First-principles data

Task: estimate the SevenNet-0 (machine-learned potential) result for tetragonal ZrO2.
Answer: energy per atom referenced to the Pca21 structure 18.33 meV/atom

Q: What does GGA-PBEsol give for chalcopyrite BeSiN2 (I-42d, no. 122)?
A: The energy per atom referenced to the Pca21 structure is -110.0 meV/atom.